We ran DFT-LDA on molybdenum mononitride (MoN) (P6$_{3}$/mmc) (remark: doubtful: it includes the strain energy of another functional's geometry) and found that its formation energy is -1.04 eV per atom. In the lab, MoN (phase not stated) shows a formation enthalpy of -70 kJ/mol.
When ordered Mg$_{0.2}$Zn$_{0.8}$S$_{0.2}$Se$_{0.8}$ (R3m) is calculated with DFT-LDA (remark: doubtful: it includes the strain energy of another functional's geometry), the formation energy is -0.79 eV per atom.
We ran MACE-MPA-0+D3(BJ) (machine-learned potential) on Ga2PSb (Pmc21) and found that its formation energy is -0.24 eV per atom.
We ran PET-OMat-S (machine-learned potential) on fluorite-type cobalt disilicide (Fm$\bar{3}$m) and found that its formation energy is -0.44 eV per atom. Experimentally, it has a formation enthalpy of -102.93 kJ/mol, or -0.35559 eV/atom.
We ran DFT-LDA on Li3BS3 (Pnma) (remark: doubtful: it includes the strain energy of another functional's geometry) and found that its formation energy is -1.11 eV per atom.
When PbCl2 (Fm-3m) is calculated with RPBE (remark: doubtful: it includes the strain energy of another functional's geometry), the formation energy is -1.08 eV per atom. Experimentally, PbCl2 (C23, Pnma) has a formation enthalpy of -359.4 kJ/mol (298.15 K).
When InGaAlAs3 (Pm) is calculated with PET-OMat-S (machine-learned potential), the formation energy is -0.33 eV per atom.
We ran r2SCAN+D4 on a sheet of BiAlS3 (P3m1) (1 layer) (remark: doubtful: it includes the strain energy of another functional's geometry) and found that its formation energy is -0.75 eV per atom.
We ran SevenNet-0 (machine-learned potential) on ordered In$_{1.25}$Ga$_{0.75}$O$_{3}$ (P1) and found that its formation energy is -1.64 eV per atom.
We ran DFT (PBE) on KLaAl8 (C2/m) and found that its formation energy is -0.16 eV per atom.
When ScGe2SbTe5 (P3m1) is calculated with MS2 (remark: doubtful: it includes the strain energy of another functional's geometry), the formation energy is -0.41 eV per atom.
We ran DFT (PBEsol) on ordered PtSi$_{0.25}$Ge$_{0.75}$ (Pm) and found that its formation energy is -0.56 eV per atom.
When rhombohedral GeBiSbTe4 (#160) is calculated with DFT-LDA, the formation energy is -0.12 eV per atom.
We ran PET-OMat-S (machine-learned potential) on Li$_{3}$Ga$_{2}$ (R$\bar{3}$m) and found that its formation energy is -0.33 eV per atom.
We ran DFT (PBEsol) on ordered Ba$_{0.5}$Sr$_{0.5}$ZrO$_{3}$ (Pmm2) and found that its formation energy is -3.39 eV per atom.
When Li$_{2}$AsPSe$_{4}$ (P1) is calculated with PET-MAD-S 1.6 (machine-learned potential), the formation energy is -0.61 eV per atom.
When Sc$_{2}$Ga$_{4}$YAlN$_{8}$ (I$\bar{4}$m2) is calculated with DFT (PBEsol), the formation energy is -0.99 eV per atom.
When cadmium telluride (CdTe) is calculated with DFT-LDA (remark: doubtful: it includes the strain energy of another functional's geometry), the formation energy is -0.32 eV per atom. Measurements on CdTe (F-43m) find a formation enthalpy of -92.5 kJ/mol (single crystal, 298 K).
We ran DFT-LDA on ordered MgHf$_{0.5}$Zr$_{0.5}$O$_{3}$ (R3) and found that its formation energy is -3.56 eV per atom.
We ran MACE-MPA-0 (machine-learned potential) on Al$_{6}$AsP$_{2}$Sb$_{3}$ (P31m) and found that its formation energy is -0.31 eV per atom.
We ran LAK on Co$_{3}$Au (Pm$\bar{3}$m) (remark: doubtful: it includes the strain energy of another functional's geometry) and found that its formation energy is 0.16 eV per atom.
When ordered ZrSn$_{0.5}$Si$_{0.5}$O$_{4}$ (I$\bar{4}$m2) is calculated with r2SCAN meta-GGA (remark: doubtful: it includes the strain energy of another functional's geometry), the formation energy is -3.00 eV per atom.
When SiGeO4 (C2221) is calculated with r2SCAN meta-GGA, the formation energy is -2.37 eV per atom.
When ordered BiSbSe$_{1.5}$Te$_{1.5}$ (Pm) is calculated with DFT-LDA (remark: doubtful: it includes the strain energy of another functional's geometry), the formation energy is -0.22 eV per atom.